Crystal, Symmetry, Case, Method, Remark, Result, measured
YCu4Al8, "I4/mmm, #139", -, DFT-r2SCAN, -, density 4.774 g/cm³; mean distance to the nearest neighbour 2.614 Å; lattice constant a 8.741 Å; lattice constant c 5.090 Å; mean distance from the Y site to its 20 nearest neighbours 3.221 Å, "a = 8.72, c = 5.16 Å (CeMn4Al8 type)"
PbGeSiS6, "P2, #3", -, HSE06@PBE, -, calculated band gap 1.00 eV, -
W2MoO9, "Cmmm, #65", strained +1.12% in shear between [010] and [100], PBE0@PBE, -, calculated smallest direct gap 3.184 eV, -
Mn3Fe3Sn2, P-6m2, -, PET-OMat-S (machine-learned potential), -, formation energy 0.07 eV/atom, -
MgCdZnS3, "P3m1, #156", -, PET-MAD-S 1.6 (machine-learned potential), without LO-TO splitting, highest zone-center phonon frequency 343 cm-1, -
CdS, "I-4m2, #119", in the MnS lattice, PET-OMat-S (machine-learned potential), doubtful, highest zone-centre vibration of the computed cell 336.5 cm⁻¹, -
SrCaGaTaO6, "I-4, #82", -, DFT-r2SCAN, -, lattice constant a 5.496 Å; lattice constant c 7.925 Å; density 6.580 g/cm³; mean distance to the nearest neighbour 2.090 Å, -
ZrTiN2, "P4/mmm, #123", -, DFT-r2SCAN, doubtful: it includes the strain energy of another functional's geometry, energy relative to the C2/m structure 24.25 meV/atom, -
Mg2ZnO3, "P-3m1, #164", under biaxial strain of +1.5% in the (0001) plane, DFT-PBEsol, -, lowest optical phonon at the zone centre (negative if imaginary) 133.8 cm⁻¹; mean electronic relative permittivity 3.769; long-wavelength refractive index (mean over directions) 1.941; birefringence (extraordinary less ordinary index) -0.031, -
VReS4, "P-6m2, #187", -, PBE+D3(BJ), -, calculated band gap 0.00 eV, -
Sr2ZrHfO6, "P4/mbm, #127", -, MACE-MPA-0+D3(BJ) (machine-learned potential), -, highest zone-centre vibration of the computed cell 793.9 cm⁻¹; energy relative to the I4/m order 0.176 meV/atom, -
Y2Mn2AlSb, "Amm2, #38", -, DFT-r2SCAN, doubtful, volume 22.4 Å³/atom, -
Y6ScInN8, "C2/m, #12", uniaxial strain ∥ [001]: +1.2%, DFT (LDA), -, lattice constant a 21.84 Å; lattice constant b 3.358 Å; lattice constant c 5.913 Å; density 6.195 g/cm³; mean distance to the nearest neighbour 2.353 Å; shortest distance from N to its first shell of neighbours 2.290 Å, -
Ce2NiSi3, "P-6m2, #187", "uniaxial strain ∥ [11-20]: +3%, transverse dimensions constant", SevenNet-l3i5 (machine-learned potential), -, "energy relative to the unstrained cell 8.758 meV/atom; uniaxial stress, positive in tension 4.729 GPa", -
YScGaN3, "Imm2, #44", -, PET-OMAD-S (machine-learned potential), without LO-TO splitting, highest zone-center phonon frequency 579 cm-1, -
MgZnFe2F10, "C2, #5", -, SevenNet-0 (machine-learned potential), not the ground state; without LO-TO splitting, highest zone-center phonon frequency 588 cm-1, -